Computed values

orthorhombic Sc-Ru-Pt-Al compound ScRuPtAl in Pmmm
functional: DFT-r2SCAN
interband contribution to ε_2 at 3 eV: 12
interband contribution to ε_2 at 5 eV: 9.7

monoclinic SrAg3As2 (strontium silver arsenide) in C2/m
functional: DFT-r2SCAN
interband contribution to ε_2 at 3 eV: 14
interband contribution to ε_2 at 5 eV: 7.7

La3Rh4In4 in Immm
functional: DFT-r2SCAN
interband contribution to ε_2 at 0.5 eV: 67
interband contribution to ε_2 at 0.75 eV: 53
interband contribution to ε_2 at 1 eV: 36
interband contribution to ε_2 at 1.25 eV: 29
interband contribution to ε_2 at 1.5 eV: 25
interband contribution to ε_2 at 2 eV: 21

cubic Sc3InS (scandium indium sulfide) in Pm-3m
functional: DFT-r2SCAN
interband contribution to ε_2 at 0.5 eV: 21
interband contribution to ε_2 at 0.75 eV: 11
interband contribution to ε_2 at 1 eV: 10
interband contribution to ε_2 at 1.25 eV: 17
interband contribution to ε_2 at 1.5 eV: 24
interband contribution to ε_2 at 2 eV: 24

ScZrRuAl in P4mm
functional: DFT-r2SCAN
interband contribution to ε_2 at 3 eV: 19
interband contribution to ε_2 at 5 eV: 9.4

tetragonal C8H4CuN4NiS4 in P42/mmc
functional: r2SCAN+rVV10
interband contribution to ε_2 at 0.5 eV: 0.37
interband contribution to ε_2 at 0.75 eV: 0.17
interband contribution to ε_2 at 1 eV: 0.10
interband contribution to ε_2 at 1.25 eV: 2.4
interband contribution to ε_2 at 1.5 eV: 5.5
interband contribution to ε_2 at 2 eV: 1.1

LaIr2B2C in I4/mmm
functional: DFT-r2SCAN
interband contribution to ε_2 at 3 eV: 17
interband contribution to ε_2 at 5 eV: 7.9

hexagonal Ti4AlAsN2 in P-6m2
functional: DFT-r2SCAN
interband contribution to ε_2 at 0.5 eV: 59
interband contribution to ε_2 at 0.75 eV: 46
interband contribution to ε_2 at 1 eV: 40
interband contribution to ε_2 at 1.25 eV: 29
interband contribution to ε_2 at 1.5 eV: 25
interband contribution to ε_2 at 2 eV: 22